First-principles data

## clean Ru(0001) surface, surface Ru atom (bonded to H and 9 Ru, and to C of the adsorbate; level with the adsorbate-free surface's top heavy atom; one of 3 alike) beside intact adsorbed (benzene)(1,3-cyclohexadiene)ruthenium, coverage 0.99 × 10¹⁴ cm⁻²
r2SCAN+rVV10 results
remark: partly dissociated, with a bond stretched by over 18%; at best metastable, as a reacted form is lower
bond length d(Ru-H): 1.92 Å
minimum Ru–Ru bond length: 2.58 Å
maximum Ru–Ru bond length: 2.74 Å
ruthenium–carbon bond distance to the adsorbate: 2.30 Å